hafnon (hafnium silicate), Y-Y pair (Y_Hf–Y_Hf), charge 0, spin 1, about C2h symmetry, nucleus: Y with 8 O at 2.13 to 2.45 Å, part of the defect, 2.35 Å from the atom with the most spin, mean of 2 alike
functional: r2SCAN on HSE06 geometries
remark: the isotropic part lacks core polarization
⁸⁹Y Fermi contact coupling a_iso: 3.22 MHz
axial component b of the ⁸⁹Y hyperfine tensor (where A∥ = a + 2b): 0.13 MHz